Simulation summary

Hdmpd adsorbed on Ru(10-11), Hdmpd: 2,4-dimethyl-1,3-pentadiene by detailed balance with unit sticking on optB88-vdW//rev-vdW-DF2 (remark: the same calculation in rev-vdW-DF2 missed its lab check on binding energies) => common logarithm of the desorption rate coefficient k<sub>des</sub> in s⁻¹ at 200 °C -9.2, common logarithm of the desorption rate coefficient k<sub>des</sub> in s⁻¹ at 300 °C -4.2, common logarithm of the desorption rate coefficient k<sub>des</sub> in s⁻¹ at 400 °C -0.7
transition state of the gas-phase reaction Hf(CH3O)3Cp + Si(NH2)4 → Hf(CH3O)3(NH2) + Si(NH2)3(cyclo[CHCHCHCHCH]), singlet path, step 2 of 2; second reactant: a molecular model of an amino group; surface modeled: silicon nitride by ωB97X-D3(BJ) (remark: another of the model's groups binds in the highest saddle, which may lie too low) => scissile Hf–C bond distance 3.09 angstrom, MBO of the Hf–C bond that breaks in the reaction 0.22, scissile Si–N bond distance 2.94 angstrom, MBO of the Si–N bond that breaks in the reaction 0.09, d(Hf–N) for the bond formed by the reaction 2.14 angstrom, Hf-N Mayer bond order (bond formed by the reaction) 0.88
surface reaction SiI<sub>3</sub>CH<sub>2</sub>CHCH<sub>2</sub>(a) → CH<sub>2</sub>CHCH<sub>2</sub>(a) + SiI<sub>3</sub>(a) over Si-terminated IrSi(011) (axes b < a < c) by harmonic transition-state theory on RPBE//rev-vdW-DF2 => log10 of the site-normalized backward rate constant in s⁻¹ at unit coverages, 300 °C -4.8, log10 of the reactive sticking coefficient at 300 °C -14.4
Si(111):H with one H per top Si, etch step (*Si)GeH2(OH) + HF(g) → *SiH + GeH2F(OH)(g) (HF breaking the last Ge-Si back bond), 1.15 nm² cell by r²SCAN+rVV10 => d_Si-H (new bond, product) 1.50 angstrom
gas-phase dissociative ionization e⁻ + GeMeBr2 → GeBr2 + CH3⁺ + 2 e⁻ by r²SCAN-D4//ωB97X-D3(BJ) (remark: not checked against measurements) => thermodynamic energy threshold E<sub>thr</sub> at 0 K 11.43 eV
alpha-quartz silicon(IV) oxide, iron at the silicon position, charge +1, spin 3/2, about C2 symmetry, nucleus: O with 1 Fe at 1.69 Å and 1 Si at 1.69 Å, 1.69 Å from the atom with the most spin, mean of 2 alike by PBEsol on HSE06 geometries => ¹⁷O Fermi contact term -8.81 MHz, anisotropic part b of the ¹⁷O hyperfine interaction (A∥ = a<sub>iso</sub> + 2b) 6.33 MHz, electric quadrupole interaction constant eQV_zz/h of O-17 -6.46 MHz, atomic spin population (Voronoi partitioning) 0.155 electrons
amorphous InGaZnO4 of low density (5.24 g/cm³), In atom (bonded to 5 O; 3.81 Å from the defect) at interstitial H (charge -1; as H on metal; nearest metals Ga at 1.6 Å, In at 2.0 Å, Ga at 2.9 Å, Ga at 3.1 Å and Ga at 3.1 Å) by DFT-r2SCAN (remark: such values missed their lab check, which had only other elements; a learned potential made the glass; usually not the lowest form at this charge; the sign means little, as η is near 1) => quadrupole coupling constant C_Q of ¹¹⁵In 193 MHz, η<sub>Q</sub> 0.90
m-ZrO<sub>2</sub>(-111) hydroxylated with 4.5 bridging OH nm⁻², tricarbonyl(trimethylenemethane)ruthenium adsorbed on a full inhibitor layer of acetylacetone (enol) (bound by Hacac + OH* → C5H7O2* + H2O; 3.0 per nm²), 1.33 nm² cell by ωB97M-V//r²SCAN+rVV10 (remark: not checked against measurements) => adsorption energy for molecular (undissociated) adsorption, negative if favorable -0.52 eV
single substitutional Hf impurity in the surface plane of Rh(100) by BEEF-vdW on rescaled rev-vdW-DF2 geometries (remark: the same calculation in rev-vdW-DF2 missed its lab check on pure metals) => energy to replace one rhodium atom with hafnium using the elemental solids as reservoirs -2.35 eV, solute segregation energy (zero at the corresponding site 3.7 Å deep, negative where this site is more stable) -0.01 eV
4H-SiC [P63mc], Mg on Si's site next to a vacancy of Si, 4H polytype, charge +1, spin 3/2, on the quasi-cubic site of Si and the quasi-cubic site of Si, about C1 symmetry, nucleus: C with 4 Si at 1.88 to 1.90 Å, 2.94 Å from the atom with the most spin by DD-PBE0 on HSE06 geometries (remark: a state with opposed spins is lower; the ground state is unsure) => ¹³C isotropic hyperfine parameter a<sub>iso</sub> 8.71 MHz, ¹³C anisotropic hyperfine parameter b (A∥ = a + 2b) 2.94 MHz, atomic spin population (Voronoi partitioning) 0.094 electrons
In-Ga-Zn oxide (amorphous, 2:2:1 metal atomic ratio), O atom (bonded to 1 In, 1 Ga and 2 Zn; 2.82 Å from the defect) at interstitial H (charge +1; as a hydroxyl; nearest metals Zn at 2.3 Å, Zn at 2.5 Å, In at 2.7 Å, Ga at 2.9 Å and Ga at 3.0 Å) by DFT-r2SCAN (remark: such values missed their lab check; a learned potential made the glass; includes a lasting rearrangement of the glass) => C_Q(¹⁷O) 2.60 MHz, η<sub>Q</sub> 0.71
layered perovskite Sr<sub>3</sub>Ti<sub>2</sub>O<sub>7</sub> (Ruddlesden-Popper type) with Ca occupying 4 of the Sr sites in every 2 formula units, lowest arrangement found, stress-free, space group Cmc21, the ideal Ruddlesden-Popper cell's axes a ≤ b, single domain at 0 K and fixed strain by r²SCAN+rVV10 with PBEsol's Born charges and ε∞ (remark: this method missed its lab check; a very soft mode makes the permittivity uncertain along one axis; the cell is polar, so this may be a frozen ferroelectric's response) => mean zero-frequency dielectric permittivity ε(0) 103, static κ along the a axis 141, b-axis static k value 141, static permittivity ε<sub>c</sub> 28.6
rutile TiO2 with 2 Bi for Ti and 1 O vacancy in 16 formula units, lowest arrangement found, stress-free, space group Cm by DD-PBE0 on r²SCAN+rVV10 geometries (remark: not checked against measurements; the rutile cell can't hold a distortion that may lower it) => calculated band gap E<sub>g</sub> 2.87 eV
tantalum(III) nitride [P-6m2, No. 187], freestanding (10-10) thin film (t = 1.27 nm), 10 atomic layers, unlike faces with the top one Ta-terminated, 300 K, current along [0001] by PBEsol + non-self-consistent spin-orbit coupling on rescaled r²SCAN geometries (remark: not checked against measurements; a slightly lower magnetic state may exist) => ballistic conductance per unit width for a Fermi level shift of -0.2 eV 8.30 G₀/nm, ballistic conductance per unit width for a Fermi level shift of -0.1 eV 7.87 G₀/nm, ballistic conductance per unit width for a Fermi level shift of +0.1 eV 4.92 G₀/nm, ballistic conductance per unit width for a Fermi level shift of +0.2 eV 4.39 G₀/nm
wurtzite AlN co-doped with Ca (8.33% of cation sites) and Si (8.33% of cation sites), (0001) film at -1% biaxial strain, one quasi-random Al40Ca4Si4N48 cell, single domain by r²SCAN+rVV10 (remark: this method missed its lab check) => piezoelectric modulus d<sub>33</sub>,f of a laterally clamped film along the surface normal 3.71 pm/V
OH-terminated amorphous Ta<sub>2</sub>O<sub>5</sub> (4.7 OH nm⁻²), reaction O-H* + HfCl4 → O-HfCl3* + HCl at a full inhibitor layer of butanethiol (bound by BuSH + OH* → C4H9S* + H2O; 3.1 per nm²), less one molecule per cell,, 1.27 nm² cell by optB88-vdW//r²SCAN+rVV10 (remark: not checked against measurements; one patch of a glass that a learned potential made; the slab has a lower form) => ΔE<sub>rxn</sub> (separated reactants → adsorbed products) -1.12 eV